{"compound": "Ni2Pt", "space_group": "Immm, #71", "method": "r2SCAN meta-GGA", "DOS within ~0.2 eV of E_F [states/eV per atom]": 1.136, "average v_F [10⁵ m/s]": 3.223, "spin polarization near the Fermi level [%]": -74.57, "maximum site-projected spin moment [μ_B]": 0.829}
{"compound": "ordered GeS0.25Se0.75", "space_group": "Pm, #6", "system": "uniaxial strain ∥ [100]: +2.4%", "method": "rVV10", "remark": "without LO-TO splitting", "ω_max(Γ) [1/cm]": 273}
{"compound": "VMoS3Se", "space_group": "P3m1, #156", "system": "under biaxial strain of -1.2% in the (0001) plane", "method": "PBE+D3(BJ)", "volume [Å³ per atom]": 17.1}
{"compound": "MnPO3", "space_group": "C2/m", "method": "LDA+U", "maximum site-projected spin moment [μ_B]": 4.475}
{"compound": "In2Ga2PAs3", "space_group": "Pm", "method": "PET-OMat-S (machine-learned potential)", "volume [Å³ per atom]": 25.8}
{"compound": "WTiSe2Te2", "space_group": "P3m1", "method": "PBE+D3(BJ)", "calculated density [g cm⁻³]": 7.938, "average nearest-neighbor distance ⟨d_NN⟩ [angstrom]": 2.607, "unit-cell parameter a [angstrom]": 3.446, "lattice constant c [angstrom]": 13.12, "mean distance between the titanium site and the 6 closest atoms [angstrom]": 2.647}
{"compound": "ordered W0.5Mo0.5S0.25Se1.75", "space_group": "Cm, #8", "system": "under biaxial strain of +0.75% in the (100) plane", "method": "PBE+D3(BJ)", "computed band gap [eV]": 0.76}
{"compound": "ScInN2", "space_group": "R-3m", "system": "+4.5% uniaxial strain along [1-100]", "method": "r2SCAN meta-GGA", "remark": "doubtful: it includes the strain energy of another functional's geometry", "elastic strain energy [meV/atom]": 30.55}
{"compound": "TaS2", "system": "isolated sheet, biaxial strain ε_∥ = +2%", "method": "DFT (PBE)", "lowest zone-center optical phonon frequency (negative if imaginary) [1/cm]": 201.8}
{"compound": "PtRu3", "space_group": "Imm2, #44", "system": "under biaxial strain of +1.5% in the (001) plane", "method": "r2SCAN meta-GGA", "longest center-to-vertex distance in the Ru coordination polyhedron [angstrom]": 2.770, "ε_⊥ (normal to the (001) plane) [%]": -1.059}
{"compound": "Sn2In2Au", "space_group": "Aea2, #41", "system": "under biaxial strain of +1.5% in the (001) plane", "method": "DFT (PBEsol)", "volume [Å³ per atom]": 24.5}
{"compound": "KLaSn2O6", "space_group": "P4/mmm", "system": "+0.8% biaxial strain in the (001) plane", "method": "DFT (PBEsol)", "elastic strain energy [meV/atom]": 1.624, "mean biaxial stress (tension positive) [GPa]": 2.433}
{"compound": "ordered Ga0.5Al0.5As", "space_group": "P3m1, #156", "system": "under biaxial strain of +2% in the (0001) plane", "method": "AM05", "volume [Å³ per atom]": 23.6}
{"compound": "ordered GaSe0.5S0.5", "system": "isolated sheet", "method": "PET-OMat-S (machine-learned potential)", "remark": "without LO-TO splitting", "ω_max(Γ) [1/cm]": 321}
{"compound": "W2InCuO8", "space_group": "C2/c, #15", "system": "under biaxial strain of +2.4% in the (100) plane", "method": "DFT (PBEsol)", "hole eff. mass (directional harmonic avg.) [m₀]": 1.696, "elastic strain energy [meV/atom]": 8.185, "mean biaxial stress (tension positive) [GPa]": 4.962}
{"compound": "ordered Hf0.375Zr0.625N", "space_group": "P-6m2, #187", "system": "ordered P-6m2 structure with 38% unlike-atom pairs", "method": "r2SCAN meta-GGA", "formation energy [eV atom⁻¹]": -1.96}
{"compound": "CeOTe", "space_group": "P3m1", "system": "+1.6% biaxial strain in the (11-20) plane", "method": "PET-OMat-S (machine-learned potential)", "elastic strain energy [meV/atom]": 1.621, "mean biaxial stress (tension positive) [GPa]": 0.597}
{"compound": "PbSi2CGe2", "space_group": "P3m1, #156", "method": "rVV10", "unit-cell parameter a [angstrom]": 3.277, "lattice constant c [angstrom]": 12.67, "calculated density [g cm⁻³]": 5.930, "average nearest-neighbor distance ⟨d_NN⟩ [angstrom]": 2.291, "shortest center-to-vertex distance in the Ge coordination polyhedron [angstrom]": 2.412, "longest center-to-vertex distance in the Ge coordination polyhedron [angstrom]": 2.532}
{"compound": "Cu2InAlO4", "space_group": "P2/m", "method": "SevenNet-0+D3(BJ) (machine-learned potential)", "K_0 [GPa]": 148}
{"compound": "ordered Sn0.75Si0.25O2", "space_group": "R-3, #148", "method": "PBE0", "computed band gap [eV]": 3.71}
{"compound": "RhFe3N", "space_group": "Pm-3m, #221", "method": "DFT (PBE)", "remark": "doubtful", "volume [Å³ per atom]": 11.4}
{"compound": "calcite-type ScBO3", "method": "DFT (PBEsol)", "computed band gap [eV]": 4.23}
{"compound": "Mn3W3B4", "space_group": "Amm2, #38", "system": "uniaxial strain ∥ [001]: +1%", "method": "MACE-MPA-0 (machine-learned potential)", "volume [Å³ per atom]": 10.1}
{"compound": "LaC6", "space_group": "P63/mmc, #194", "system": "keeping the YbC6 lattice", "method": "DFT (PBEsol)", "remark": "doubtful", "DOS within ~0.4 eV of E_F [states/eV per atom]": 0.191}
{"compound": "MoHfNa2O6", "space_group": "R3, #146", "system": "uniaxial strain ∥ [1-100]: +1.5%", "method": "PBE0@PBE", "computed smallest valence-to-conduction band gap at the same k-point [eV]": 4.035}
{"compound": "AlAs", "space_group": "P63/mmc, #194", "method": "r2SCAN meta-GGA", "DOS within ~0.2 eV of E_F [states/eV per atom]": 0.146}
{"compound": "beta-Ag2Te", "system": "under biaxial strain of -4.5% in the (010) plane", "method": "r2SCAN meta-GGA", "elastic strain energy [meV/atom]": 31.92, "mean biaxial stress (tension positive) [GPa]": -4.969}
{"compound": "ordered In0.125Ga0.875Se", "space_group": "P3m1, #156", "system": "under biaxial strain of -4.5% in the (0001) plane", "method": "PBE+D3(BJ)", "unit-cell parameter a [angstrom]": 3.636, "lattice constant c [angstrom]": 32.80, "calculated density [g cm⁻³]": 5.460, "average nearest-neighbor distance ⟨d_NN⟩ [angstrom]": 2.457, "shortest center-to-vertex distance in the Se coordination polyhedron [angstrom]": 2.438, "longest center-to-vertex distance in the Se coordination polyhedron [angstrom]": 2.586}
{"compound": "Pb2TiBeSr", "space_group": "P4/nmm, #129", "system": "under biaxial strain of +0.75% in the (001) plane", "method": "MS2", "spin polarization near the Fermi level [%]": 16.78}
{"compound": "GaAl5P3As3", "space_group": "P3m1", "system": "+1% biaxial strain in the (0001) plane", "method": "PBE0@PBE", "computed smallest valence-to-conduction band gap at the same k-point [eV]": 2.890}
{"compound": "AlFeCe2O6", "space_group": "P4/mmm, #123", "method": "DFT (PBE)", "magnetization M [μB/atom]": 0.34}
{"compound": "Sn5MgO6", "space_group": "Cm, #8", "method": "CHGNet 0.3.0 (machine-learned potential)", "volume [Å³ per atom]": 19.8}